[r2SCAN+rVV10] Ru (0001), bare, reaction [C2H3O2]* + Ru(EtCp)(dmpd) → dmpd* + [C2H3O2]Ru(EtCp)* (Ru(EtCp)(dmpd) = (2,4-dimethylpentadienyl)(ethylcyclopentadienyl)ruthenium) at a full inhibitor layer of acetic acid (bound by AcOH → C2H3O2* + ½ H2; 7.6 per nm²), less one molecule per cell,, 1.57 nm² cell (remark: not checked against measurements; from a constrained structure, not a true saddle): apparent activation energy relative to the separated reactants = 4.16 eV, ΔE‡ (from the adsorbed state) = 4.74 eV